{"compound": "KIO3", "space_group": "P1", "method": "G0W0@r2SCAN (with r2SCAN's spin-orbit coupling added)", "calculated direct bandgap E_g,dir (G0W0 with SOC) [eV]": 5.34, "calculated offset of the smallest direct gap above the band gap in G0W0 with SOC [eV]": 0.00}
{"compound": "Li2BaCu", "space_group": "P-6m2", "method": "r2SCAN", "mean atomic volume [Å³/atom]": 29.9}
{"compound": "InCuLi2", "space_group": "F-43m", "method": "r2SCAN", "frequency of the highest optical mode at q = 0 neglecting LO–TO splitting [cm^-1]": 390, "lowest optical phonon frequency [cm^-1]": 134, "rms vibrational wavenumber [cm^-1]": 248}
{"compound": "LaGeH", "space_group": "Cmcm", "method": "r2SCAN", "density [g cm⁻³]": 6.35, "energy above the lowest-energy combination of other phases [meV per atom]": -104, "cohesive energy [eV/atom]": 4.28, "density of states at the Fermi energy [per eV per atom]": 0.17}
{"compound": "AuK5P2", "space_group": "P63/mmc", "method": "HSE06", "calculated min. direct gap [eV]": 1.29}
{"compound": "TaO5As", "space_group": "P21/c", "method": "r2SCAN, of the electrons alone, at long wavelengths", "RI": 1.904, "n_max − n_min": 0.065}
{"compound": "InTeBr", "space_group": "P21/c", "method": "r2SCAN+rVV10", "hole effective mass in the heaviest direction [m_e]": 2.09, "energy separation to the next band at the valence band maximum [eV]": 0.38, "closest approach in energy of the next band to the lowest conduction band in the vicinity of the CBM [eV]": 0.00, "minimum VB1–VB2 splitting over states near the VBM [eV]": 0.24, "mean in-plane effective mass of electrons m_e* [m_e]": 0.64}
{"compound": "K5PdSbH2", "space_group": "P4/mmm", "method": "r2SCAN", "mean atomic volume [Å³/atom]": 30.6}
{"compound": "PtNa2H5", "space_group": "P4/mmm", "method": "linear response in r2SCAN", "total EPC strength": 0.23}
{"compound": "Mg2CaGe2", "space_group": "I4/mmm", "method": "r2SCAN", "net spin moment [μB per atom]": 0.00}
{"compound": "Rh2SrO4", "space_group": "P2/m", "system": "temperature: 300, grain: 20", "method": "Boltzmann equation in PET-MAD, on a structure that the potential relaxed and DFT didn't", "ratio of coherences' conductivity κ_C to total lattice thermal conductivity at 300 K (Boltzmann equation, machine-learned force field) [%]": 1, "proportion of heat-carrying phonon scattering due to 4-phonon interactions at 300 K (Peierls-Boltzmann equation, machine-learning force field) [%]": 5, "phonon mean free path at 50% cumulative lattice thermal conductivity at 300 K (BTE, machine-learning potential) [nm]": 21.7, "orientationally averaged lattice thermal conductivity κ_lat with grain-boundary scattering (d = 20 nm, T = 300 K, ML potential, BTE) [W m-1 K-1]": 7.25}
{"compound": "Cu2ScGe2", "space_group": "I4/mmm", "method": "r2SCAN", "mean atomic volume [Å³/atom]": 15.7}